Computed values

Calculations on the (11-20) surface plane of MgLaNi2Si2 (P-3m1) (t_film = 4.1 Å) with DFT (PBEsol) yield a surface energy of 1.40 J/m².
Calculations on the (100) surface of InAl4Sb5 (I-4) (14.8 Å film) with DFT (PBEsol) yield an ionization potential of 4.72 eV.
Calculations on the (1 0 0) surface plane of Rb2CuAuCl6 (I4/mmm) (t_film = 3.5 Å) with DFT (PBEsol) yield a surface energy of 0.16 J/m².
Calculations on a neutral Bi vacancy in SmBi2O4Br (P4/mmm) (32-atom cell) with DFT (PBEsol) yield a density of states within about 0.4 eV of the Fermi level of 0.704 states/eV per atom, a spin polarisation near the Fermi level of 92.80 %, a net spin moment of the cell of 17 μB and a largest spin moment on one atom of 4.690 μB.
With HSE06 hybrid DFT, we obtain for the (0 0 1) surface plane of KInGe2O6 (C2/c) (t_film = 10.9 Å) an ionization potential of 6.89 eV.
With HSE06 hybrid DFT, we obtain for Mg-site Ca (CaMg) (site 2 of 2) in Mg3Zn4O7 (Imm2) (on 1 of 6 sublattice sites) a calculated widest gap near the Fermi level of 3.361 eV and a calculated gap between filled and empty levels of 3.361 eV.
Calculations on P substituting for O in PuO2 (Fm-3m) (12.5% P) with HSE06 hybrid DFT yield a net spin moment of the cell of 15 μB and a largest spin moment on one atom of 3.574 μB.
Calculations on a neutral H interstitial defect (H(i)) in Ge3C2 (Imm2) (cell size N_atoms = 30) with DFT-LDA yield a density of states within about 0.4 eV of the Fermi level of 0.084 states/eV per atom.
Calculations on Ni2SnTe2 (P63/mmc) with DFT-LDA yield an energy of formation of -0.20 eV per atom.
Calculations on the (0 1 0) surface plane of LaYCo2 (Amm2) (t_film = 10.0 Å) with PET-OMat-S (machine-learned potential) yield a surface energy of 1.04 J/m².
With optPBE-vdW, we obtain for WRh3 (P63/mmc) a density of states within about 0.4 eV of the Fermi level of 0.725 states/eV per atom.
Calculations on La2Pt3AgSi4 (P-4m2) with PET-OMat-S (machine-learned potential) yield an energy of formation of -0.98 eV per atom.